compound, space group, case, method, formation energy E_f [eV]
Al₄Pd₂Ni₁₃W, P4/m, "neutral Vac_Al, Al-rich growth conditions", r2SCAN, 3.50